DFT results

We ran r2SCAN-D4//ωB97X-D3(BJ) on the gas-phase dissociation CoCp(CO)(N2) → CoCp(CO) + N2 (remark: not checked against measurements; a ground state's spin is unsure) and found that its bond dissociation energy (BDE) at 0 K is 0.76 eV.

When the gas-phase dissociation Hdmap → (CH3)2NCH2C(CH3)OH + H (parent molecule: 1-dimethylamino-2-propanol) is calculated with CCSD(T)//ωB97X-D3(BJ) (remark: not checked against measurements), the bond dissociation energy (BDE) at 0 K is 3.92 eV.

We ran ωB97M-V//ωB97X-D3(BJ) on the gas-phase dissociation Ni(CO)3(CNMe) → Ni(CO)2(CNMe) + CO (CNMe: methyl isocyanide) (remark: not checked against measurements) and found that its bond dissociation energy (BDE) at 0 K is 0.95 eV.

We ran ωB97M-V//ωB97X-D3(BJ) on AsFCl2 → AsFCl + Cl (gas phase) (remark: not checked against measurements) and found that its bond dissociation energy (BDE) at 0 K is 3.31 eV.

When the reaction W(CO)2(PH3)(g) → W(CO)2(g) + PH3(g) is calculated with B2GP-PLYP-D3(BJ)//ωB97X-D3(BJ) (remark: not checked against measurements), the bond dissociation energy (BDE) at 0 K is 2.31 eV.

When AlH2I → AlH2 + I (gas phase) is calculated with r2SCAN-D4//ωB97X-D3(BJ) (remark: not checked against measurements), the bond dissociation energy (BDE) at 0 K is 3.55 eV.

We ran CCSD(T)//ωB97X-D3(BJ) on SbHCl2 → SbCl2 + H (gas phase) (remark: not checked against measurements) and found that its bond dissociation energy (BDE) at 0 K is 2.61 eV.

When C2F5 → C2F4 + F (gas phase) (parent molecule: pentafluoroethyl radical) is calculated with ωB97M-V//ωB97X-D3(BJ) (remark: not checked against measurements), the bond dissociation energy (BDE) at 0 K is 3.11 eV.

We ran ωB97M-V//ωB97X-D3(BJ) on the gas-phase dissociation Pt(acac)2 → Pt(acac) + acac (acac: acetylacetonato) (remark: not checked against measurements) and found that its bond dissociation energy (BDE) at 0 K is 4.74 eV.

We ran ωB97M-V//ωB97X-D3(BJ) on the reaction RuH(PF3)(g) → RuH(g) + PF3(g) (remark: not checked against measurements) and found that its bond dissociation energy (BDE) at 0 K is 1.93 eV.

We ran ωB97M-V//ωB97X-D3(BJ) on the gas-phase dissociation GeH2(PMe3) → GeH2 + PMe3 (remark: not checked against measurements) and found that its bond dissociation energy (BDE) at 0 K is 1.37 eV.

We ran ωB97M-V//ωB97X-D3(BJ) on the gas-phase dissociation Nb(OEt)3 → Nb(OEt)2 + OEt (remark: not checked against measurements; a structure keeps a stray imaginary mode) and found that its bond dissociation energy (BDE) at 0 K is 4.19 eV.

We ran ωB97M-V//ωB97X-D3(BJ) on the gas-phase dissociation Si(OH)(OMe)2 → Si(OH)(OMe) + OCH3 (remark: not checked against measurements) and found that its bond dissociation energy (BDE) at 0 K is 2.61 eV.

We ran B2GP-PLYP-D3(BJ)//ωB97X-D3(BJ) on the reaction RuH(PF3)4(g) → RuH(PF3)3(g) + PF3(g) (remark: not checked against measurements) and found that its bond dissociation energy (BDE) at 0 K is 2.02 eV.

When the gas-phase dissociation TaF5(CO) → TaF5 + CO is calculated with PBE0-D3(BJ)//ωB97X-D3(BJ) (remark: not checked against measurements), the bond dissociation energy (BDE) at 0 K is 0.39 eV.

When HfF → Hf + F (gas phase) is calculated with B2GP-PLYP-D3(BJ)//ωB97X-D3(BJ) (remark: not checked against measurements; an atom's spin-orbit lowering may be too small), the bond dissociation energy (BDE) at 0 K is 6.87 eV.

When the gas-phase dissociation PhNMe2 → C8H10N (SMILES [CH2]N(C)c1ccccc1) + H (parent molecule: N,N-dimethylaniline) is calculated with r2SCAN-D4//ωB97X-D3(BJ) (remark: not checked against measurements), the bond dissociation energy (BDE) at 0 K is 3.61 eV.

We ran B2GP-PLYP-D3(BJ)//ωB97X-D3(BJ) on PtBr4 → PtBr3 + Br (gas phase) (remark: not checked against measurements; a ground state's spin is unsure) and found that its bond dissociation energy (BDE) at 0 K is 1.75 eV.

We ran r2SCAN-D4//ωB97X-D3(BJ) on the gas-phase dissociation RuCp2 → RuCp + Cp (remark: not checked against measurements) and found that its bond dissociation energy (BDE) at 0 K is 5.86 eV.

We ran ωB97M-V//ωB97X-D3(BJ) on IrFCl → IrCl + F (gas phase) (remark: not checked against measurements) and found that its bond dissociation energy (BDE) at 0 K is 4.62 eV.

We ran ωB97M-V//ωB97X-D3(BJ) on NiH → Ni + H (gas phase) (remark: not checked against measurements; the double hybrid and the other functionals disagree) and found that its bond dissociation energy (BDE) at 0 K is 2.97 eV.

When the gas-phase dissociation MoCp2(OMe) → MoCp(OMe) + Cp is calculated with ωB97M-V//ωB97X-D3(BJ) (remark: not checked against measurements), the bond dissociation energy (BDE) at 0 K is 3.23 eV.

We ran r2SCAN-D4//ωB97X-D3(BJ) on SiHBrI2 → SiHBrI + I (gas phase) (remark: not checked against measurements) and found that its bond dissociation energy (BDE) at 0 K is 2.89 eV.

We ran r2SCAN-D4//ωB97X-D3(BJ) on PtCl2(CO) → PtCl(CO) + Cl (gas phase) (remark: not checked against measurements) and found that its bond dissociation energy (BDE) at 0 K is 2.80 eV.